Formula; Theory; Remark; Reaction entropy at 298 K and 1 bar [J/(mol K)]; Zero-point contribution to the reaction enthalpy [kJ/mol]
Pt(CH₂)(CH₃)(CO)₂ + CH₄ abstraction channel of the gas-phase Pt(CH₃)₂(CO)₂ + CH₃ reaction; ωB97X-D3(BJ); -; -9.9; 5.5
gas-phase protolysis Pt(CH3)(NH2)2Cp + NH3 → Pt(NH2)3Cp + CH4; ωB97X-D3(BJ); a ground state's spin is unsure; -18.3; 0.1
protolysis reaction Al(CH₃)₂Cl(g) + CH₃CH(CH₃)OH(g) → Al(CH₃CH(CH₃)O)(CH₃)Cl(g) + CH₄(g); ωB97X-D3(BJ); -; -49.2; 1.2